Computed values

r2SCAN+rVV10 run on MoRh3Al2 (110) surface (space group #123), 8.1 Å film finished: surface energy = 2.66 J/m²
r2SCAN+rVV10 run on Nb5Cr (space group Cmmm), (010) surface, 6.7 Å film (remark: doubtful: it includes the strain energy of another functional's geometry) finished: surface energy = 2.47 J/m²
DFT-r2SCAN run on MnAl (space group P4/mmm), (101) surface, 6.4 Å film (remark: doubtful: it includes the strain energy of another functional's geometry) finished: surface energy = 1.67 J/m²
DFT-PBEsol run on RuIr5 (100) surface (space group #65), 7.6 Å film finished: surface energy = 3.45 J/m²
r2SCAN+rVV10 run on double perovskite Sc2MnNiO6 (010) surface, 10.7 Å film (remark: not the ground state; doubtful: it includes the strain energy of another functional's geometry) finished: surface energy = 1.97 J/m²
DFT-r2SCAN run on PdAg2 (100) surface (space group #62), 11.5 Å film finished: surface energy = 1.28 J/m²
DFT-r2SCAN run on La6RhCo2 (10-10) surface (space group #162), 12.1 Å film finished: surface energy = 0.92 J/m²
DFT-HSE06 run on MgHfZrPd (space group P4mm), (110) surface, 13.8 Å film (remark: doubtful: it includes the strain energy of another functional's geometry) finished: surface energy = 1.65 J/m²
BEEF-vdW run on La5AuSn2 (100) surface (space group #55), 12.1 Å film (remark: doubtful: it includes the strain energy of another functional's geometry) finished: surface energy = 0.84 J/m²
r2SCAN+D3(BJ)-ATM run on CsVSe2 (space group C2/c), (100) surface, 10.5 Å film (remark: doubtful: it includes the strain energy of another functional's geometry) finished: surface energy = 0.26 J/m²
PET-OMat-S (machine-learned potential) run on Nb3Ge2 (100) surface (space group #127), 6.8 Å film finished: surface energy = 2.03 J/m²
DFT (LDA) run on V3Mo4 (space group I4/mmm), (100) surface, 7.6 Å film (remark: doubtful: it includes the strain energy of another functional's geometry) finished: surface energy = 3.66 J/m²
DFT-PBEsol run on KNaCu2Te2 (11-20) surface (space group #164), 11.0 Å film finished: surface energy = 0.45 J/m²
DFT (LDA) run on BaAl2S4 (100) surface (space group #125), 15.3 Å film (remark: doubtful: it includes the strain energy of another functional's geometry) finished: surface energy = 0.34 J/m²
WC run on CuV2O6 (110) surface (space group #2), 6.4 Å film (remark: doubtful: it includes the strain energy of another functional's geometry) finished: surface energy = 0.53 J/m²
DFT-r2SCAN run on Ni3Sn2 (space group R-3m), (10-11) surface, 17.6 Å film finished: surface energy = 1.20 J/m²
DFT (LDA) run on Rh4CoNi5 (100) surface (space group #12), 12.8 Å film (remark: doubtful: it includes the strain energy of another functional's geometry) finished: surface energy = 3.04 J/m²
DFT (LDA) run on PbSnSSe (010) surface (space group #11), 4.2 Å film (remark: doubtful: it includes the strain energy of another functional's geometry) finished: surface energy = 0.31 J/m²
HSE12s run on Hf2InC (space group R3m), (11-20) surface, 9.8 Å film (remark: doubtful: it includes the strain energy of another functional's geometry) finished: surface energy = 2.36 J/m²
DFT-r2SCAN run on ScPt4Al3 (11-20) surface (space group #166), 4.3 Å film finished: surface energy = 1.57 J/m²
DFT-r2SCAN run on Co2Ni2Cu3 (10-11) surface (space group #166), 8.5 Å film finished: surface energy = 2.16 J/m²
BLYP run on MgScRhZn (110) surface (space group #216), 11.3 Å film (remark: doubtful: it includes the strain energy of another functional's geometry) finished: surface energy = 0.81 J/m²
rev-vdW-DF2 run on Zr2Rh2Au (space group P4/mbm), (100) surface, 3.7 Å film (remark: doubtful: it includes the strain energy of another functional's geometry) finished: surface energy = 2.01 J/m²
DFT-PBEsol run on TaNbW2 (space group P4/mmm), (110) surface, 6.8 Å film finished: surface energy = 3.16 J/m²